First-principles data

trigonal CdHgZnTe$_3$ (P3m1, trigonal), Ga atom occupying a Zn lattice site (site 2 of 2), 1-in-8 replacement / PET-OMat-S (machine-learned potential) / substitution energy 0.52 eV
rhombohedral CoPt$_2$Al$_4$ (R$\bar{3}$m, rhombohedral), (0001) face, 13.5 Å thick / PET-MAD-S 1.6 (machine-learned potential) / surface energy 1.53 J/m2
LaNiGe (P63/mmc) / HISS / density of states within about 0.2 eV of the Fermi level 0.524 states/eV per atom
monoclinic Hf$_2$Mo$_2$C$_3$ (C2/m, monoclinic), (001) face, 5.2 Å thick / HSE06 hybrid DFT / work function 4.17 eV
trigonal RuCoCu (P$\bar{3}$m1, trigonal), (10$\bar{1}$0) face, 4.5 Å thick / r2SCAN meta-GGA / work function 4.61 eV
Sc$_2$PTe$_2$, Cl atom occupying a Te lattice site in a sheet, doped with 7.14% chlorine / r2SCAN meta-GGA / density of states within about 0.4 eV of the Fermi level 0.395 states/eV per atom
hexagonal Ni$_2$Sn$_3$ (P6$_3$/mmc, hexagonal) / TASK / density of states within about 0.2 eV of the Fermi level 0.302 states/eV per atom
monoclinic HfMoPt$_4$Si$_6$ (Pm, monoclinic), Ge atom occupying a Si lattice site (next to 2 Hf, 2 Mo and 2 Pt), 1-in-12 replacement / GGA-PBEsol / substitution energy 0.45 eV
HfZr2TaN4 (P3m1), neutral Hf vacancy, 32-atom cell / rev-vdW-DF2 / density of states within about 0.4 eV of the Fermi level 0.252 states/eV per atom
tetragonal ordered Hg$_{0.2}$Cd$_{0.8}$S$_{0.2}$Te$_{0.8}$ (I$\bar{4}$, tetragonal) / GGA-PBEsol / volume 32.1 Å³/atom
cubic Ta$_{12}$IrRh$_3$ (Fm$\bar{3}$, cubic) / r2SCAN meta-GGA / formation energy -0.40 eV/atom
ZrTe2 (P63mc), sheet, 3 layers / r2SCAN+D3(BJ) / density of states within about 0.2 eV of the Fermi level 0.249 states/eV per atom
famatinite Cu3SbS4 (I-42m), N substituting for S, 25% N / HSE06 hybrid DFT / density of states within about 0.4 eV of the Fermi level 0.416 states/eV per atom
monoclinic MgPt$_5$Ag$_2$ (C2/m, monoclinic), neutral interstitial B atom, vs. pure elements, 32 atoms/cell / r2SCAN meta-GGA / formation energy -0.72 eV
t-HfO$_2$, Gd atom occupying a Hf lattice site, 1-in-8 replacement / r2SCAN meta-GGA / substitution energy 2.91 eV
monoclinic SrPd$_6$In$_6$ (C2/m, monoclinic), neutral interstitial Pd, periodic cell with 26 atoms / GGA-PBEsol / density of states within about 0.4 eV of the Fermi level 0.436 states/eV per atom